{"compound": "Mg₁₄FeCrO₁₆", "space_group": "Pmmm, no. 47", "method": "r2SCAN+U", "E_f(V_O) at the surface [eV]": 5.91}
{"compound": "CdHfO3", "space_group": "Pnma", "system": "element: O, face: (0 0 1)", "method": "r2SCAN", "E_f(V_O) at the surface [eV]": 3.36}
{"compound": "MnTi₂O₆", "space_group": "P4₂/mnm, no. 136", "system": "element: O", "method": "r2SCAN+U", "E_f(V_O) at the surface [eV]": -0.21}
{"compound": "MgW₂O₆", "space_group": "Pmn2₁, no. 31", "method": "r2SCAN+U", "E_f(V_O) at the surface [eV]": 4.27}
{"compound": "VO2(M1)", "space_group": "P21/c", "system": "element: O", "method": "r2SCAN+U", "E_f(V_O) at the surface [eV]": 2.87}
{"compound": "YFe₂O₅", "space_group": "Pbam, no. 55", "system": "element: O", "method": "r2SCAN+U", "E_f(V_O) at the surface [eV]": 0.80}
{"compound": "Gd₂Th₂UO₁₀", "space_group": "Immm, no. 71", "method": "r2SCAN", "E_f(V_O) at the surface [eV]": 2.76}
{"compound": "MgZnVO₄", "space_group": "Imma, no. 74", "system": "element: O", "method": "r2SCAN", "E_f(V_O) at the surface [eV]": 3.88}
{"compound": "ilmenite-type NaBiO₃", "method": "r2SCAN", "E_f(V_O) at the surface [eV]": 1.66}
{"compound": "Li₂HfO₃", "space_group": "C2/c, no. 15", "system": "element: O", "method": "r2SCAN", "E_f(V_O) at the surface [eV]": 6.60}
{"compound": "Mg₂Ni₃O₆", "space_group": "C2/m, no. 12", "system": "element: O", "method": "r2SCAN", "E_f(V_O) at the surface [eV]": 2.58}
{"compound": "TaVO5", "space_group": "P4/n", "system": "element: O", "method": "r2SCAN+U", "E_f(V_O) at the surface [eV]": 3.26}
{"compound": "W₇PoO₂₄", "space_group": "P1̄, no. 2", "system": "element: O", "method": "r2SCAN+U", "E_f(V_O) at the surface [eV]": -0.28}
{"compound": "Li₂PbW₃O₁₂", "space_group": "P2/c, no. 13", "method": "r2SCAN+U", "E_f(V_O) at the surface [eV]": -1.00}
{"compound": "V₂O₅", "space_group": "Imm2, no. 44", "system": "element: O", "method": "r2SCAN+U", "E_f(V_O) at the surface [eV]": 1.92}
{"compound": "CrTi₂₃O₄₈", "space_group": "P1, no. 1", "system": "element: O", "method": "r2SCAN", "E_f(V_O) at the surface [eV]": 4.20}